- Zr2SiPTe2 (space group P-4m2): LDA (VWN) DOS within ~0.2 eV of E_F 0.256 states/eV per atom
- BaNi3Ag2 (space group P6/mmm), keeping the BaPt3Ag2 lattice: vdW-DF2 DOS within ~0.2 eV of E_F 1.385 states/eV per atom, spin polarization ratio near the Fermi energy -67.32 %, maximum local spin moment 0.321 Bohr magnetons
- In2AlGaS4 (space group I-42m), keeping the In2AlGaSe4 lattice: r2SCAN+SOC DOS within ~0.2 eV of E_F 0.109 states/eV per atom
- ScSn (space group Cmcm): HSE06 DOS within ~0.2 eV of E_F 0.440 states/eV per atom, mean carrier speed at the Fermi energy 5.611 10⁵ m/s